Simulation summary

DFT (r2SCAN) gives an O atom (bonded to 4 In; 3.87 Å from the defect) at an O vacancy (charge 0; the missing O was bonded to 1 In, 2 Ga and 1 Zn; nearest metals Zn at 1.5 Å, Ga at 1.7 Å, Ga at 2.3 Å, In at 2.4 Å and Ga at 3.7 Å) in amorphous InGaZnO4 of low density (5.53 g/cm³) (remark: not checked against measurements; a learned potential made the glass; with the core hole its sign may differ) an O 1s binding energy shift in the initial-state approximation, relative to the O mean in the pristine film of -0.11 eV and an initial-state ΔBE(O 1s) vs. the same atom without the defect of 0.05 eV.